DFT results

Within HSE06@PBE, a nanosheet of monoclinic antimony(III) sulfide (space group No. 12) (1L) is found to have a CBM depth below vacuum of 4.55 eV.
Within HSE06, the (010) surface of Ge2Sb2Te5 (space group Cm) (9.0 Å film) is found to have a CBM depth below vacuum of 4.66 eV.
the wurtzite cadmium selenide (10-10) surface (space group No. 186) (14.9 Å thick film) was studied in PBEsol, where its CBM depth below vacuum equals 4.67 eV. In the lab, CdSe (wurtzite, P63mc) shows an electron affinity of 4.95 eV (300 K).
A sheet of MoSSe was studied in HSE06 (remark: doubtful), where its CBM depth below vacuum equals 3.47 eV.